DFT results

trigonal Zn6SSe5 (space group P3m1), neutral Se vacancy (VSe) (site 5 of 5), 36-atom cell, chemical potentials of the pure elements by PBE+D3(BJ) (remark: doubtful: it includes the strain energy of another functional's geometry) => defect formation enthalpy ΔH_f 3.3 eV
LuYAl2O6 (space group Imm2), neutral Lu vacancy, 40-atom cell, from the pure elements by AM05 (remark: doubtful: it includes the strain energy of another functional's geometry) => defect formation enthalpy ΔH_f 12.7 eV
trigonal Mo2S3Te (space group P3m1), neutral Cu interstitial (Cu_i), 24-atom cell, chemical potentials of the pure elements by PBE+D3(BJ) => defect formation enthalpy ΔH_f 1.1 eV
hexagonal Ag3Cu2In (space group P-6m2), neutral Cu-on-Ag antisite defect (CuAg) (next to 12 Ag), 24-atom cell, chemical potentials of the pure elements by DFT-PBE => defect formation enthalpy ΔH_f 0.4 eV
CsCl-type ruthenium monosilicide, neutral Si vacancy (VSi), 32-atom supercell, Si-rich conditions by DFT-PBEsol => defect formation enthalpy ΔH_f 1.6 eV
tetragonal Sc2GaAlN4 (space group I-4), neutral Ga-on-Al antisite defect (GaAl), 32-atom cell, chemical potentials of the pure elements by SevenNet-0+D3(BJ) (machine-learned potential) => defect formation enthalpy ΔH_f 1.9 eV
trigonal GaAl5Sb6 (space group P3m1), neutral Al self-interstitial (Al_i), 48-atom cell, chemical potentials of the pure elements by rev-vdW-DF2 (remark: doubtful: it includes the strain energy of another functional's geometry) => defect formation enthalpy ΔH_f 1.7 eV
hexagonal Pd3Ru (space group P63/mmc), neutral B interstitial (B_i), 24-atom supercell, Ru-rich conditions by MACE-MPA-0 (machine-learned potential) => defect formation enthalpy ΔH_f -0.9 eV